DFT results

With r2SCAN, we obtain for Mn2Ir (Pnma, #62) a net moment of 0.00 μB per atom.

Calculations on farringtonite-type Co3(PO4)2 (P2_1/c, #14) with r²SCAN+U yield a net moment of 0.00 μB per atom.

Calculations on Zr3Cu5Al6 (Pmmn, #59) with r2SCAN yield a net moment of 0.04 μB per atom.

With r2SCAN, we obtain for VMn2As (Fm-3m, #225) a net moment of 1.06 μB per atom.

Calculations on PuSbOS2 (P2_1/m, #11) with r²SCAN+rVV10 yield a net moment of 0.95 μB per atom.

With r2SCAN, we obtain for YTiAs (I4/mmm, #139) a net moment of 0.00 μB per atom.

With r2SCAN, we obtain for CuZn2MnS4 (I-42m, #121) a net moment of 0.50 μB per atom.

Calculations on K4U3TiS8 (R-3m, #166) with r²SCAN+rVV10 yield a net moment of 0.00 μB per atom.